GGA-PBEsol predicts that Alᵢ diffusion in B1 magnesium oxide (path: the lowest for long-range travel, charge +1) (remark: not checked against measurements) has a migration energy barrier of 1.47 eV, an activation volume for migration (positive when the barrier increases with pressure) of 3.1 Å³, a lowest slope of migration energy vs. tensile biaxial strain in the (001) plane among hop orientations of -212 meV/%, a highest slope of migration energy vs. tensile biaxial strain in the (001) plane among hop orientations of 43 meV/%, a lowest (signed) strain coefficient of the migration energy among orientations, under uniaxial tension along [110] of -171 meV/% and a maximum strain derivative of the migration barrier over orientations, uniaxial stress along [110] (tensile strain positive) of 42 meV/%.
RPBE on r2SCAN geometries gives Ge diffusion via vacancies in AlTi₂C (P6₃/mmc) (on the Al sublattice, in a pair with one Al vacancy) (remark: not checked against measurements; activation energies built on it missed their lab check) a barrier to migration parallel to the (001) plane of 0.86 eV and a highest transition-state energy among the impurity hops, referenced to the ground-state impurity–vacancy complex of 0.66 eV.
RPBE on r2SCAN geometries gives Fe diffusion via vacancies in molybdenum phosphide (P-6m2) (on the P sublattice, in a pair with one P vacancy) (remark: not checked against measurements; an upper bound; activation energies built on it missed their lab check) a barrier to migration parallel to the (001) plane of 1.71 eV, an upper bound on the 3D migration barrier of 3.23 eV and a highest transition-state energy among the impurity hops, referenced to the ground-state impurity–vacancy complex of 0.66 eV.
r²SCAN gives diffusion of the interstitial C along the coincidence interface of Al-terminated θ-CuAl2(001) with Ta-terminated WC-type TaN(0001) (coincidence-site match of 3:15 surface cells, θ = 15°, TaN strain 0.1%, -3.7%) (remark: this method missed its lab check; an idealized interface; some host atoms leave their sites in the lowest form) a barrier height for diffusive migration along [010] of 1.35 eV, a barrier height for diffusive migration along [-100] of 1.35 eV, a lowest-direction migration energy relative to bulk of 0.50 eV and a migration barrier in the easiest direction minus the bulk's, plus the segregation energy of -0.01 eV.
PBEsol on r2SCAN geometries gives La diffusion via vacancies in tantalum (Im-3m) (on the Ta sublattice, in a pair with one Ta vacancy) (remark: not checked against measurements) a 3D migration barrier of 1.52 eV, a highest transition-state energy among the impurity hops, referenced to the ground-state impurity–vacancy complex of 1.52 eV and a solute–vacancy binding energy (positive = attractive) of 1.40 eV.
RPBE predicts that diffusion of the interstitial N along the coincidence interface of Al3Sc(111) with Ru(0001) (3:13 surface unit cells, twist angle 16.1°, in-plane strain in Ru of 2.7% and 2.7%) (remark: the same calculation in r2SCAN missed its lab check; an idealized interface) has a barrier height for diffusive migration along [10-1] of 0.90 eV, a barrier height for diffusive migration along [-12-1] of 0.90 eV, a lowest-direction migration energy relative to bulk of 0.00 eV and a migration barrier in the easiest direction minus the bulk's, plus the segregation energy of -0.59 eV.
RPBE on r2SCAN geometries predicts that Fe diffusion via vacancies in AlIr (Pm-3m) (on the Ir sublattice, in a pair with one Ir vacancy) (remark: not checked against measurements; an upper bound; activation energies built on it missed their lab check) has a 3D migration barrier of 4.33 eV and a highest transition-state energy among the impurity hops, referenced to the ground-state impurity–vacancy complex of 3.06 eV.
r²SCAN gives diffusion of the interstitial F in bulk θ-CuAl2 (remark: this method missed its lab check) an activation energy for migration of 0.26 eV.
RPBE on r2SCAN geometries predicts that Pdᵢ diffusion in tantalum diboride (P6/mmm) (remark: not checked against measurements) has a barrier to migration parallel to the (001) plane of 4.19 eV, an upper bound on the 3D migration barrier of 4.21 eV, a highest saddle-point energy along the Pd diffusion path relative to bulk Pd of 10.53 eV, a ΔE (true interstitial − most stable form, on a host atom's site) of 4.03 eV and a diffusion barrier between interstitial sites, excluding paths that rest on a host atom's site of 0.16 eV.
RPBE on r2SCAN geometries gives Ca diffusion via vacancies in Al₃Ru₂ (I4/mmm) (on the Al sublattice, in a pair with one Al vacancy) (remark: not checked against measurements; an upper bound; activation energies built on it missed their lab check) a barrier to migration parallel to the (001) plane of 1.53 eV, an upper bound on the 3D migration barrier of 3.52 eV and a highest transition-state energy among the impurity hops, referenced to the ground-state impurity–vacancy complex of 0.29 eV.
r²SCAN predicts that Be migration by the interstitial mechanism in TiAlN2 (I41/amd) (an ordered alloy) (remark: not checked against measurements) has an energy barrier for migration parallel to [001] of 1.49 eV, a 3D migration barrier of 1.74 eV and a highest saddle-point energy along the Be diffusion path relative to bulk Be of 6.07 eV.
RPBE on r2SCAN geometries predicts that Bi diffusion via vacancies in rhodium (Fm-3m) (on the Rh sublattice, in a pair with one Rh vacancy) (remark: not checked against measurements) has a 3D migration barrier of 1.82 eV, a highest transition-state energy among the impurity hops, referenced to the ground-state impurity–vacancy complex of 0.65 eV and a solute–vacancy binding energy (positive = attractive) of 0.63 eV.
optB86b-vdW on r2SCAN geometries predicts that Taᵢ diffusion in zirconium disilicide (Cmcm) (c < a < b setting) (remark: not checked against measurements) has an energy barrier for migration parallel to [100] of 2.01 eV, a barrier to migration parallel to the (010) plane of 2.06 eV, an upper bound on the 3D migration barrier of 4.94 eV and a highest saddle-point energy along the Ta diffusion path relative to bulk Ta of 4.80 eV.
optB86b-vdW on r2SCAN geometries gives Au diffusion via vacancies in niobium disilicide (P6₂22) (on the Si sublattice, in a pair with one Si vacancy) (remark: not checked against measurements; activation energies built on it missed their lab check) an energy barrier for migration parallel to [001] of 0.80 eV, an upper bound on the 3D migration barrier of 0.99 eV and a highest transition-state energy among the impurity hops, referenced to the ground-state impurity–vacancy complex of 0.66 eV.
optB86b-vdW on r2SCAN geometries gives Sn migration by the vacancy mechanism in Os (P63/mmc) (on Os's site, paired with a vacancy of Os) (remark: not checked against measurements) a barrier to migration parallel to the (001) plane of 3.29 eV, an upper bound on the 3D migration barrier of 3.43 eV, a highest transition-state energy among the impurity hops, referenced to the ground-state impurity–vacancy complex of 1.04 eV and a solute–vacancy binding energy (positive = attractive) of 0.85 eV.
optB86b-vdW on r2SCAN geometries predicts that Tiᵢ diffusion in hafnium carbide (Fm-3m) (remark: not checked against measurements) has a 3D migration barrier of 1.71 eV and a highest saddle-point energy along the Ti diffusion path relative to bulk Ti of 8.86 eV.
RPBE gives diffusion of the interstitial H along the coincidence interface of NiAl(110) with Ru(0001) (matched at 8:15 surface cells, rotated by 30°, Ru strained by -0.2% and -2.2%) (remark: the same calculation in r2SCAN missed its lab check; an idealized interface) a barrier height for diffusive migration along [001] of 0.44 eV, a barrier height for diffusive migration along [1-10] of 0.34 eV, a lowest-direction migration energy relative to bulk of -0.16 eV and a migration barrier in the easiest direction minus the bulk's, plus the segregation energy of -0.76 eV.
r²SCAN gives diffusion of the pair of substitutional Ta and a vacancy on Si sites along the (211) twin boundary in C11b MoSi2 (remark: not checked against measurements) a barrier height for diffusive migration along [1-20] of 3.58 eV, a barrier height for diffusive migration along [21-5] of 3.96 eV and a lowest-direction migration energy relative to bulk of 2.36 eV.
RPBE predicts that diffusion of the pair of substitutional Co and a vacancy on Ni sites along the Σ5 (310)[001] symmetric tilt grain boundary in CsCl-type NiAl (remark: not checked against measurements; a lower path may exist) has a barrier height for diffusive migration along [001] of 1.46 eV, a barrier height for diffusive migration along [1-30] of 2.77 eV, a lowest-direction migration energy relative to bulk of -1.36 eV and a migration barrier in the easiest direction minus the bulk's, plus the segregation energy of -1.34 eV.
RPBE on r2SCAN geometries predicts that Sn diffusion via vacancies in dinickel silicide (Pnma) (Ni sublattice, paired with V_Ni, lattice parameters b < a < c) (remark: not checked against measurements; an upper bound; activation energies built on it missed their lab check) has an energy barrier for migration parallel to [010] of 1.19 eV, an in-plane (001) migration barrier, upper bound of 1.30 eV, an upper bound on the 3D migration barrier of 1.34 eV and a highest transition-state energy among the impurity hops, referenced to the ground-state impurity–vacancy complex of 0.85 eV.
optB86b-vdW on r2SCAN geometries predicts that Y migration by the vacancy mechanism in Hf (P63/mmc) (on Hf's site, paired with a vacancy of Hf) (remark: not checked against measurements) has a 3D migration barrier of 0.98 eV, a highest transition-state energy among the impurity hops, referenced to the ground-state impurity–vacancy complex of 0.43 eV and a solute–vacancy binding energy (positive = attractive) of 0.17 eV.
GGA-PBEsol gives diffusion of the interstitial B in bulk C54 TiSi2 (remark: the same calculation in r2SCAN missed its lab check) an activation energy for migration of 1.75 eV.
RPBE gives v(Ti)-mediated Pt(Ti) diffusion in hcp titanium (path: the lowest for long-range travel within one plane) a migration energy barrier of 0.84 eV.
RPBE on r2SCAN geometries predicts that K migration by the vacancy mechanism in Au (Fm-3m) (on Au's site, paired with a vacancy of Au) (remark: not checked against measurements) has a 3D migration barrier of 0.49 eV, a highest transition-state energy among the impurity hops, referenced to the ground-state impurity–vacancy complex of 0.49 eV and a solute–vacancy binding energy (positive = attractive) of 0.44 eV.